Within r²SCAN+rVV10 shifted to the HSE06 gap, monoclinic Cs₃BP₂ in C2/c is found to have a calculated offset of the absorption onset above the band gap of 0.05 eV, a direct absorption edge (α = 10 μm⁻¹) of 2.78 eV, a linear absorption coefficient (direct transitions, 589 nm) of 0.00 per μm and a theoretical maximum power conversion efficiency of a 0.5 μm thick solar cell from direct absorption of 10.9 %.